DFT results

Within rev-vdW-DF2, Zn_Al in CoAl(110) (Al/Co-terminated, site depth 4.1 Å) (remark: this method missed its lab check on pure metals) is found to have a substitutional energy of Zn at the Al site (μ_Zn and μ_Al from the pure solids) of 1.21 eV.
Within r2SCAN, Cl substituting for Al at the Σ3 (112)[1-10] symmetric tilt grain boundary in CsCl-type IrAl (substituting on the most open Al site, one solute atom per 0.88 nm²) (remark: not checked against measurements) is found to have a bulk-to-segregation-site energy difference for the solute, substitutional in bulk IrAl as reference (negative = exothermic segregation) of -0.64 eV.
Within r²SCAN-D4//ωB97X-D3(BJ), the gas-phase dissociative electron attachment e⁻ + Rh(allyl)(CO)2 → Rh(CO)2⁻ + allyl (remark: not checked against measurements) is found to have a thermochemical reaction threshold ΔE(0 K) of 0.94 eV.
Within PBEsol ΔSCF on r²SCAN+rVV10 geometries, an O atom (bonded to H and C, and to Ir of the surface; donating an H bond to O) of intact adsorbed hexafluoroacetylacetone (enol) on bare Ir(111) slab (adsorbed at an areal density of 0.98/nm²) (remark: its lab check passed, but had no case like this) is found to have an E$_{B}$(O 1s) (E$_{F}$ = 0, calibrated to one experimental line) of 532.23 eV.
Within rev-vdW-DF2 on r²SCAN+rVV10 geometries, one Ta atom on free-standing monolayer h-BN with a six-atom hole (one ring) whose 6 rim atoms each carry one H (remark: not checked against measurements; a trap on the path costs more to leave; leaving the opening costs more) is found to have an activation energy for penetration of the sheet from the site where it lands of 0.10 eV.
An O atom (bonded to 2 Ga and 1 Zn; 3.73 Å from the defect) at an O vacancy (charge 0; the missing O was bonded to 1 In and 1 Ga; nearest metals Ga at 1.6 Å, In at 1.7 Å, Ga at 2.8 Å, Zn at 3.0 Å and Ga at 3.7 Å) in a-InGaZnO (In:Ga:Zn = 1:4:1) was studied in HSE06 on r²SCAN geometries (remark: such values missed their lab check; a learned potential made the glass), where its ¹⁷O quadrupolar coupling constant C_Q equals 5.02 MHz.
COH(ads) → OH(ads) + C(ads) on mixed-terminated (Co/Si) CoSi(100) was studied in rev-vdW-DF2 (remark: not checked against measurements; the surface itself rearranges), where its reaction energy with each species adsorbed separately equals -0.45 eV.
Within RPBE//rev-vdW-DF2, L10 PtZn (remark: not checked against measurements) is found to have a ΔG$_{f}$(200 °C), harmonic approximation of -0.535 eV/atom, a ΔG$_{f}$(300 °C), harmonic approximation of -0.531 eV/atom and a ΔG$_{f}$(400 °C), harmonic approximation of -0.527 eV/atom.
Within r²SCAN-D4/SMD//B3LYP-D4, the aqueous cleavage of the In-N bond of [In(OH)3-NH2]⁻ (a cluster model of InN in an alkali) by acid hydrolysis with H3O⁺ (hydrolytic pathway, 1 M etchant, 3 added explicit waters) (remark: this method missed its lab check; the change with temperature is unreliable; the metal has fewer neighbors than in many solids, so may react far more easily than its film; the metal may hold too few waters; ωB97M-V's barriers on metals are below measured ones) is found to have a common logarithm of the transition-state theory (TST) rate per bond per second in 1 molar etchant at 80 °C of 6.3 and a common logarithm of the transition-state theory (TST) rate per bond per second in 1 molar etchant at 160 °C of 7.6.
CHF$_{3}$ adsorbed on the fluorinated m-HfO$_{2}$($\bar{1}$11) surface with a surface F density of 18.3 nm⁻² (molecular adsorbate, areal density 0.76 nm⁻²) was studied in ωB97M-V//r²SCAN+rVV10 (remark: not checked against measurements; the surface is metastable, as it has a lower form), where its ΔE$_{ads}$ (negative means binding) equals -0.42 eV.
Within ωB97X-D3(BJ), gaseous CrO2H2⁺ (doublet, rearranged, cation of: dihydridodioxochromium) is found to have a zero-point vibrational energy (ZPVE) of 0.650 eV, a harmonic frequency of the softest vibrational mode of 258 cm-1 and a max. harmonic vib. freq. of 3778 cm-1.
H replacing N in beta-trisilicon tetranitride (space group P6$_{3}$/m) (1 × 10²⁰ cm⁻³ uncharged defects, N sublattice (2c, on the C$_{3}$ axis), H displaced from the ideal site on relaxation, orientation-averaged) was studied in PBEsol (partly with r²SCAN force constants) + T-matrix and Boltzmann transport (remark: the same calculation in r2SCAN missed its lab check; this method makes the pure crystal's conductivity far too high; rough, as an atom is too loosely held to be harmonic), where its defect-induced thermal resistivity at 300 K equals 9.8 m K/kW.